{"formula": "rhombohedral potassium sodium manganese chloride K3Na3MnCl8", "sg": "R-3m", "xc": "r2SCAN+U+rVV10", "Curie–Weiss temperature [K]": -1.4}